First-principles data

## CH3N(CH3)CH2CHNCH3 adsorbed on the Si-terminated CoSi2(111) surface
r2SCAN+rVV10//rev-vdW-DF2 results
remark: the same calculation in rev-vdW-DF2 missed its lab check on binding energies
G_ads (harmonic), 10 Pa, 200 °C: -0.86 eV
G_ads (harmonic), 10 Pa, 300 °C: -0.54 eV
G_ads (harmonic), 10 Pa, 400 °C: -0.22 eV

## gaseous GaMe2(tBu), name: (tert-butyl)dimethylgallium
ωB97M-V//ωB97X-D3(BJ) results
C 2p component of the MO emptied upon vertical ionization: 64 %
H 1s component of the MO emptied upon vertical ionization: 17 %
Ga 4p component of the MO emptied upon vertical ionization: 11 %
rms radius of the hole orbital for vertical ionization: 2.0 Å

## amorphous In-Ga-Zn oxide (In:Ga:Zn = 3:1:2), Zn atom (bonded to 4 O; 3.87 Å from the defect) at an O vacancy holding two H (charge +2; as one H on metal and a hydroxyl; the missing O was bonded to 2 In, 1 Ga and 1 Zn; nearest metals In at 2.0 Å, In at 2.2 Å, Ga at 2.2 Å, Zn at 2.9 Å and Ga at 3.4 Å)
r2SCAN meta-GGA results
remark: such values missed their lab check; a learned potential made the glass; the sign means little, as η is near 1
⁶⁷Zn quadrupolar coupling constant C_Q: -25.4 MHz
EFG tensor asymmetry: 0.99

## O vacancy defect near the interface of an amorphous Al2O3 film with a β-Ga2O3(-201) substrate, 6.0 Å into the β-Ga2O3 from interface 2, at a site bonded to 4 Ga
HSE06 hybrid DFT results
remark: one site in one model; a metastable level; this method missed its lab check
defect level (+1/0) above EV of a-Al2O3: 2.11 eV
separation between the amorphous Al2O3 conduction-band edge and the +1/0 trap level, EC − Et: 3.32 eV

## In-Ga-Zn oxide (amorphous, 1:3:6 metal atomic ratio), Zn atom (bonded to 4 O at 1.90 to 2.04 Å) (the lower in coupling of 2 such), quenched structure 1, no defects
r2SCAN with semicore states results
remark: such values missed their lab check; a learned potential made the glass
⁶⁷Zn quadrupolar coupling constant C_Q: 24.9 MHz

## bare Mo(110) slab, surface Mo atom (bonded to H and 10 Mo; level with the adsorbate-free surface's top heavy atom; one of 3 alike) beside reacted SiH4 (split into SiH (on Mo) and 3 × H (on Mo)), surface coverage 0.89 nm⁻²
PBEsol ΔSCF on r2SCAN+rVV10 geometries results
remark: its lab check passed, but had no case like this; other products may be lower
Fermi-referenced Mo 3d5/2 XPS binding energy calibrated to a single measured peak: 227.69 eV
ΔBE(Mo 3d5/2) vs. the substrate peak: -0.20 eV

## amorphous Si3N4 with 4.3 NH2 and 4.3 NH per nm², HfCl4 adsorbed on a full inhibitor layer of butanoic acid (bound by nPrCOOH + NH2* → C4H7O2* + NH3; 4.3 per nm²), 1.16 nm² cell, gas at 10 Pa
transition-state theory on r2SCAN+rVV10 results
remark: not checked against measurements; one patch of a glass that a learned potential made; the slab has a lower form; with estimated vibrations
log10(θ) at adsorption-desorption equilibrium for the intact molecule, 250 °C, reactions ignored: -3.1

## CO-precovered Rh(211) (5.6 CO per nm²) with adsorbed RhCl2, lateral cell area: 1.07 nm²
rev-vdW-DF2 results
minimum Rh(ads)-Rh(surf) bond distance: 2.61 Å
shortest Cl–Rh bond length between adsorbate and surface: 2.40 Å
Rh–Cl bond length in the adsorbate: 2.42 Å

## gas-phase dissociative electron attachment e⁻ + V(O)Me2 → VMe2 + O⁻
r2SCAN-D4//ωB97X-D3(BJ) results
remark: not checked against measurements
thermodynamic energy threshold E_thr at 0 K: 5.38 eV

## amorphous In-Ga-Zn oxide (In:Ga:Zn = 1:1:4), Zn atom (neighbours O at 1.91, 1.96, 1.96 and 2.15 Å; nearest metal Zn at 2.87 Å; 2.56 Å from the defect) at interstitial H (charge +1; as a hydroxyl; nearest metals Zn at 2.5 Å, Zn at 2.5 Å, Zn at 2.6 Å, Zn at 2.7 Å and Ga at 3.2 Å)
LAK on r2SCAN geometries results
remark: such values missed their lab check; a learned potential made the glass
⁶⁷Zn quadrupolar coupling constant C_Q: -21.9 MHz
EFG tensor asymmetry: 0.87

## intrinsic SF on (111) in a disordered face-centred cubic Ag0.833Mg0.167 alloy, segregation-free
r2SCAN meta-GGA results
remark: rough
dilation normal to the fault plane: 0.03 Å

## HfO2 (amorphous, 6.7 surface OH per nm²), Cl atom (bonded to Hf of the surface; accepting an H bond from O) of reacted SOCl2 (split into ClO2S (with O from the slab, on Hf) and Cl (on Hf)), surface coverage 0.84 nm⁻²
PBEsol ΔSCF on r2SCAN+rVV10 geometries results
remark: not checked against measurements; one small patch, and a learned potential made the glass; other products may be lower
ΔEB(Cl 2p3/2) relative to S-bonded Cl in SOCl2 gas: -4.39 eV

## model structure 2 for the SiO2-on-Si(001) system, Si atom (bonded to 1 H at 1.47 Å, 1 O at 1.66 Å and 2 Si at 2.37 to 2.38 Å; bonded to the added H; 2.6 Å into the Si from the interface) at a regular Si-Si bond with added H and OH (charge 0; 0.6 Å into the Si from the interface) in a stack
r2SCAN ΔSCF on HSE06 geometries results
remark: atoms' shifts narrowly missed their lab check; one small model of the interface; the frozen core made Si's shifts 12% too large in test molecules
Si 2p core-level shift relative to the same atom in the defect-free structure: 0.00 eV

## HZO (HfZrO4) in P2_1, No. 4, Sb replacing Hf (SbHf), alloy with ordered site occupancies
DD-RSH-CAM results
remark: this method missed its lab check
max. stable charge state q: 1 e
lowest stable charge state: -1 e

## N diffusion along the symmetric tilt grain boundary of hcp Ru with boundary plane (10-11) and tilt axis [1-210]
RPBE results
remark: the same calculation in r2SCAN missed its lab check
activation energy for diffusion along [1-210] (including any defect formation energy): 0.81 eV
activation energy for diffusion along [10-1-2] (including any defect formation energy): 1.50 eV
change in diffusion activation energy from bulk to boundary (direction of lowest activation energy): -0.07 eV
effective boundary activation energy with segregation, Qgb + E_seg, minus the bulk activation energy (lowest-Q direction): -0.70 eV

## 2H-aluminum nitride, B replacing Al (BAl), net spin moment: 1 μB for charge +1, 0 μB for charge 0
DD-r2SCAN results
remark: from an extrapolated curve; such barriers missed their lab check, and real ones can be far lower
Marcus barrier for electron capture in charge state +1: 1.91 eV
classical barrier for hole capture at charge state 0 (configuration-coordinate diagram): 0.16 eV
hole capture barrier from Marcus theory (initial charge state 0): 0.05 eV

## orthorhombic Hf0.5Zr0.5O2(100) film on an amorphous Al2O3 substrate, O atom (bonded to 3 Al at 1.73 to 1.95 Å; 4.5 Å into the amorphous Al2O3 from the interface) in a stack
PBEsol ΔSCF on HSE06 geometries results
remark: atoms' shifts narrowly missed their lab check; one small model of the interface; the alloy is an ordered stand-in; includes this model's interface dipole
O 1s core-level shift (CLS) from the average BE inside the orthorhombic Hf0.5Zr0.5O2 layer: 0.78 eV
initial-state part of the O 1s shift (relative to the mean line inside the orthorhombic Hf0.5Zr0.5O2): -0.41 eV
final-state (screening) part of the O 1s shift (relative to the mean line inside the orthorhombic Hf0.5Zr0.5O2): 1.19 eV

## aluminum (Al) in Fm-3m, No. 225, under (001)[100] shear, all other stress components relaxed
r2SCAN meta-GGA results
remark: past the first instability in r2SCAN
min. Al-Al distance at max. stress (neighbors defined at zero strain): 2.67 Å
maximum Al-Al distance at maximum stress among pairs that are neighbors at zero strain: 3.16 Å

## Cu(111) (clean surface), reaction Ru(EtCp)2 → Ru(EtCp)* + EtCp* (Ru(EtCp)2 = bis(ethylcyclopentadienyl)ruthenium) at a full inhibitor layer of benzenethiol (bound by PhSH → C6H5S* + ½ H2; 5.4 per nm²), less one molecule per cell,, slab cell with a surface area of 1.48 nm²
r2SCAN+rVV10 results
remark: not checked against measurements; a surface atom is drawn up, over an unknown barrier; from a constrained structure, not a true saddle
apparent activation energy relative to the separated reactants: 3.45 eV
ETS − EIS, with the adsorbed state as initial state (IS): 4.06 eV
change in transition-state energy on inhibition, inhibited minus uninhibited, most favourable site on each surface: 3.58 eV

## NiCp2 adsorbed on bare anatase TiO2(101), not dissociated, surface concentration 0.86E14 cm-2
RPBE-D3//r2SCAN+rVV10 results
remark: not checked against measurements; the gap nearly closes, so it's sensitive to the cell and method
adsorbate binding energy Eb (more negative = stronger binding): -0.70 eV

## densified form of amorphous SiO2, one HCl molecule
r2SCAN on r2SCAN+rVV10 geometries results
remark: not checked against measurements; the glass is a bond-switching model; for the intact gas, which may also react with the glass; in some cells the top is approximate, as no saddle converged
median percolation barrier for permeation through 5 glass cells, each measured from the free gas: 2.56 eV
median percolation barrier for diffusion through 5 glass cells, each measured from its deepest site: 2.27 eV

## unimolecular decomposition of GeH2Br2(g) to GeHBr2(g) and H(g)
B2GP-PLYP-D3(BJ)//ωB97X-D3(BJ) results
remark: not checked against measurements
bond cleavage energy at 0 K: 3.26 eV

## adsorbate-free W(110), one impact of a neutral 25 eV Ar atom, at normal incidence, aiming point 0.1 Å from the center of the largest gap between surface atoms, line of incidence 1.57 and 1.73 Å from two surface W atoms, substrate at 0 K, depths relative to the highest substrate atom, positive into the substrate
r2SCAN molecular dynamics results
remark: one trajectory, not a mean
kinetic energy of the substrate at t = 1.2 fs: 0.00 eV
kinetic energy of the substrate at t = 7.1 fs: 0.00 eV
kinetic energy of the substrate at t = 13 fs: 0.00 eV
kinetic energy of the substrate at t = 19.1 fs: 0.01 eV
kinetic energy of the substrate at t = 25.4 fs: 0.05 eV
kinetic energy of the substrate at t = 33 fs: 0.87 eV

## model 2 of the SiO2/Si3N4 interface, O atom (bonded to 2 Si at 1.62 to 1.63 Å with an angle of 128°; 5.8 Å into the amorphous SiO2 from the interface) in a stack
HSE06 hybrid DFT results
remark: one small model of the interface
q_IAO(O) in the ground state: -0.93 e

## bare a-InGaZnO4, C atom (bonded to H and 2 C; one of 6 alike) of intact adsorbed MgCp2, surface coverage 0.86 nm⁻²
r2SCAN+rVV10 results
remark: one small patch, and a learned potential made the glass; partly dissociated, with a bond stretched by over 18%; at best metastable, as a reacted form is lower
carbon–hydrogen bond length: 1.08 Å
minimum C–C bond length: 1.41 Å
maximum C–C bond length: 1.42 Å
vertical position with respect to the top non-H surface atom prior to adsorption: 1.5 Å

## gaseous MoOF2⁻, doublet, anion of: difluorooxomolybdenum
ωB97X-D3(BJ) results
ω_1 (harmonic, 6 modes in ascending order): 156 1/cm
ω_2 (harmonic, 6 modes in ascending order): 181 1/cm
ω_3 (harmonic, 6 modes in ascending order): 201 1/cm
ω_4 (harmonic, 6 modes in ascending order): 555 1/cm
ω_5 (harmonic, 6 modes in ascending order): 570 1/cm
ω_6 (harmonic, 6 modes in ascending order): 1026 1/cm

## diamond cubic silicon in Fd-3m, No. 227, substitutional Cd impurity (CdSi), charge -1, spin 1/2, about Cs symmetry, nucleus: Si with 3 Si at 2.32 to 2.33 Å and 1 Cd at 2.61 Å, with the most spin
PBEsol on HSE06 geometries results
remark: sensitive to the k-mesh
spin-up minus spin-down electron count in the atom's Voronoi cell: 0.245 electrons

## the gas-phase reaction NH3 + cyclo[OSiH2OSiH2OSiH2OSiH2] → NH2SiH2OSiH2OSiH2OSiH2OH, second reactant: a molecular model of a siloxane ring of four Si; surface modeled: silica
transition-state theory with Eckart tunneling on CCSD(T)//ωB97X-D3(BJ) results
remark: not checked against measurements
base-10 logarithm of the limiting high-pressure rate constant k∞ in cm³ molecule⁻¹ s⁻¹ at 100 °C: -32.5
base-10 logarithm of the limiting high-pressure rate constant k∞ in cm³ molecule⁻¹ s⁻¹ at 200 °C: -28.5
base-10 logarithm of the limiting high-pressure rate constant k∞ in cm³ molecule⁻¹ s⁻¹ at 300 °C: -25.8
base-10 logarithm of the limiting high-pressure rate constant k∞ in cm³ molecule⁻¹ s⁻¹ at 400 °C: -23.9

## CaTiO3-based perovskite alloy with 1 Nb on the Ti sublattice and 1 N on the O sublattice per 8 formula units, most favorable arrangement found, cell and ions relaxed, space group P1, pseudo-cubic axes with a ≤ b ≤ c, monodomain fixed-strain response at 0 K
DFT-LDA results
remark: the same calculation in r2SCAN+rVV10 missed its lab check; functionals disagree on how polar it is; the cell is polar, so this may be a frozen ferroelectric's response; r2SCAN+rVV10 overestimates undoped CaTiO3's permittivity
minimum principal static relative permittivity: 137
intermediate principal static relative permittivity: 200
maximum principal static relative permittivity: 236

## interstitial In in amorphous Si4O5N2, total charge +1, EF halfway between the band edges, sample mean over cells with the metal at each cell's lowest-energy site
PBEsol on r2SCAN geometries results
remark: not checked against measurements; a learned potential made the glass
heat of solution relative to bulk In: 0.73 eV
E_sol (ref. free In atom): -2.00 eV

## clean (10-10) facet of wurtzite-structure ZnO, etch step *OH + *OH → *O + H2O(g) (H2O forming from OH and a neighbouring OH; once the site has reacted with 2 HCl), A = 1.34 nm² per surface cell
RPBE//r2SCAN+rVV10 results
remark: not checked against measurements; a better way to the gas may need less; the initial surface may have a lower form
maximum energy climb along the path through desorption, from any state to a later one: 1.72 eV

## gas-phase ligand-exchange reaction SiF4 + SiH3N(CH3)2 → SiF3N(CH3)2 + SiH3F
transition-state theory with Eckart tunneling on CCSD(T)//ωB97X-D3(BJ) results
remark: not checked against measurements
base-10 logarithm of the limiting high-pressure rate constant k∞ in cm³ molecule⁻¹ s⁻¹ at 100 °C: -22.4
base-10 logarithm of the limiting high-pressure rate constant k∞ in cm³ molecule⁻¹ s⁻¹ at 200 °C: -20.9
base-10 logarithm of the limiting high-pressure rate constant k∞ in cm³ molecule⁻¹ s⁻¹ at 300 °C: -19.9
base-10 logarithm of the limiting high-pressure rate constant k∞ in cm³ molecule⁻¹ s⁻¹ at 400 °C: -19.1